Computed values

VCoPt2 (space group No. 139) was studied in r²SCAN, where its bulk modulus equals 229 GPa.
Within r2SCAN+rVV10, HfGe2O6 (space group No. 15) is found to have a density-of-states mass of the electrons of 0.55 mₑ, a density-of-states mass of the holes of 4.64 mₑ, an electrons' least distance to the next band, among the states near their edge of 1.64 eV, an electron mass in the lightest direction of 0.42 mₑ, an electron mass in the heaviest direction of 0.85 mₑ and a distance from the electrons' edge to the other spin's of 0.00 eV.
Lu4Mn4B13C3 (space group No. 6) was studied in r²SCAN, where its density equals 8.36 g/cm³, its energy above competing phases equals 60 meV/atom, its cohesive energy equals 6.12 eV/atom and its states at Fermi level equals 0.21 per eV per atom.
Within r2SCANh, Ag16Hg7PdGe8S32 (space group P1) is found to have a calculated band gap with spin-orbit coupling of 1.55 eV and an energy above competing phases of 19 meV/atom.
LiAlGeTe4 (space group No. 82) was studied in r²SCAN, where its magnetic moment equals 0.00 μB/atom.
RbLi2Sc3O6 (space group P2/m) was studied in r2SCAN+rVV10, where its volume equals 12.0 Å³/atom.
SrErPt4(110) (space group No. 216) was studied in r²SCAN, where its work function equals 3.38 eV.
Within r2SCAN+U, La3Bi5O12 (space group No. 217) is found to have a density of 7.50 g/cm³ and an energy above competing phases of -37 meV/atom.